Formula  Space group  Theory  Result
Fe5Ga3Ge2  Cmcm, No. 63  r²SCAN  resistivity–mean free path product along the worst axis 45.6 ×10⁻¹⁶ Ω m²
Cu6GaO8Br  Fm-3m  r²SCAN  m_e* 1.60 m₀
LaGdTl6  P4/mmm, No. 123  r²SCAN  size of the spin moment per gadolinium atom with spin-orbit interaction included 7.20 Bohr magnetons
La4Ga2Sn5  P2/m, No. 10  r²SCAN  colour parameter L* 76; a* (CIELAB colour) -1; b* value 1; colour coordinate C* (CIELAB) 1